DFT results

| Crystal | Space group | Method | Remark | Result |
|---|---|---|---|---|
| rhombohedral Ba3In2Sn7 | R-3m | DFT-r2SCAN | - | mean atoms-in-molecules (AIM) basin volume for Ba 30.7 Å³; mean atoms-in-molecules (AIM) basin volume for In 27.9 Å³; mean atoms-in-molecules (AIM) basin volume for Sn 33.8 Å³ |
| orthorhombic BeBrCl | Ima2 | r²SCAN+rVV10 | - | size of the Br NMR quadrupolar coupling CQ 163 MHz; highest-frequency Br NQR line 82.3 MHz; EFG tensor eigenvalue Vzz for Cl -10.3 ×10²¹ V/m²; asymmetry parameter of the electric field gradient at Cl 0.11; size of the Cl NMR quadrupolar coupling CQ 20.4 MHz; highest-frequency Cl NQR line 10.2 MHz |
| orthorhombic Cu6Au5Ga | Cmmm | DFT-r2SCAN | - | real part of the relative permittivity at 633 nm -12; imaginary dielectric function ε2(633 nm) 5.7 |
| ScAg2Al | Fm-3m | DFT-r2SCAN | - | bulk elastic modulus 105 GPa |
| orthorhombic NaCN2H | Pbcm | DFT-HSE06 | - | theoretical electronic band gap 5.56 eV |
| K4Ni(N3)6·2H2O | P-1 | DFT-r2SCAN | - | C24 -8.7 GPa; C25 2.0 GPa; C26 -1.0 GPa; C34 2.0 GPa; C35 -0.3 GPa; C36 0.3 GPa |
| MoRh2Pt6 | P42/mnm | DFT-r2SCAN | - | cell volume per atom 14.9 A^3/atom |
| orthorhombic Cs2VBr5Cl | Fmm2 | r²SCAN+U+rVV10 | - | electron effective mass along [100] 1.8 m0; electron effective mass me* along the c direction 1.9 m0; electron effective mass along b 5.2 m0 |
| rhombohedral Sr2Au6AlSi | R-3m | DFT-r2SCAN | metallic, and in good metals electrons carry most of the heat | Pugh's ductility index (B/G) 3.78; longitudinal speed of sound 3.31 km s⁻¹; shear wave velocity 1.46 km s⁻¹; Debye velocity 1.65 km s⁻¹; Debye temperature θD 174 K; glass limit of κ_lat 0.43 W/(m K) |
| tetragonal LaFePdSi2 | I-4m2 | DFT-r2SCAN | - | cell volume per atom 17.8 A^3/atom |
| monoclinic NiRuSe4 | P2_1/c | r²SCAN shifted to the HSE06 gap | - | theoretical absorption edge offset above Eg 0.27 eV; absorption threshold for vertical transitions at α = 10 μm⁻¹ 1.72 eV; optical absorption coefficient for vertical transitions at a wavelength of 589 nm 23 per μm; photovoltaic efficiency limit of a 0.5 μm film from direct optical transitions 21.0 % |
| monoclinic PaVO4F | C2/m | DFT-r2SCAN | - | density-of-states mass of conduction electrons 6.6 m0; effective density of states for electrons at T = 300 K 4.2e+20 cm⁻³; energy separation to the next conduction band of the same spin 0.20 eV; hole mass 9.3 m0; mh* (DOS) 15 m0; effective density of states at the valence band edge at 300 K 1.5e+21 cm⁻³ |
| rhombohedral LaNiIr2Al4 | R-3m | DFT-r2SCAN | metallic, and in good metals electrons carry most of the heat | Pugh's ductility index (B/G) 1.86; longitudinal speed of sound 4.95 km s⁻¹; shear wave velocity 2.77 km s⁻¹; Debye velocity 3.08 km s⁻¹; Debye temperature θD 357 K; glass limit of κ_lat 0.88 W/(m K) |
| triclinic MnGa2Te3S | P1 | r²SCAN+rVV10 | - | average on-site plus induced spin moment μs per Mn 5 Bohr magnetons |
| triclinic C24H16Cd2N18 | P-1 | r²SCAN+rVV10 | - | energy above the ground-state hull 294 meV atom⁻¹; crystal binding energy relative to isolated atoms 5.05 eV/atom; ρ 2.06 g/cm^3 |
| monoclinic AcIn2PuTe4 | P2/m | r²SCAN+rVV10 | - | cell volume per atom 36.8 A^3/atom |